compound  symmetry  system  functional  remark  strain perpendicular to the (0001) plane [%]
GaAl₅N₅Sb  P3m1  (0001) biaxial strain, ε = +1.5%  r2SCAN+rVV10  -  -0.633
Y₃PSb₂  P3̄m1  (0001) biaxial strain, ε = +1.5%  r2SCAN meta-GGA  -  -1.232
LaRu₂FeO₆  R3  (0001) biaxial strain, ε = -2.4%  r2SCAN meta-GGA  -  4.010
Sr₂SiGeH₁₂  R3̄m  (0001) biaxial strain, ε = -1.2%  HSE06 hybrid DFT  -  0.207
21H-SiC  P3m1  +1% biaxial strain in the (0001) plane  HSE06 hybrid DFT  -  -0.199
Hg₅Se₄Te  R3m  (0001) biaxial strain, ε = +1.5%  r2SCAN meta-GGA  -  -1.288
Zr2InN  P63/mmc  +1.6% biaxial strain in the (0001) plane  r2SCAN meta-GGA  -  -1.268
VPt₄Si₅  P3m1  (0001) biaxial strain, ε = +2.4%  r2SCAN meta-GGA  -  -1.426
D019 Fe₃Ga  P6₃/mmc  (0001) biaxial strain, ε = -3%  DFT (PBEsol)  -  1.598
sudovikovite (PtSe₂)  -  (0001) biaxial strain, ε = +0.75%  r2SCAN+D3(BJ)  -  -1.874
CaGe2P2  R-3m  +0.8% biaxial strain in the (0001) plane  r2SCAN meta-GGA  -  -0.524
ZrVN₂  P3m1  (0001) biaxial strain, ε = +1%  r2SCAN meta-GGA  -  -0.847
Nb₄MoSi₃C₈  P3m1  (0001) biaxial strain, ε = +0.8%  r2SCAN meta-GGA  -  -0.523
Sn₂Ta₂SSe₇  P3m1  (0001) biaxial strain, ε = -0.8%  r2SCAN+D3(BJ)  -  0.474
MnO  R3̄m  (0001) biaxial strain, ε = -3.6%  DFT (PBEsol)  doubtful  4.341
HfZr₃STe₇  P3m1  (0001) biaxial strain, ε = +0.8%  r2SCAN+D3(BJ)  -  -0.405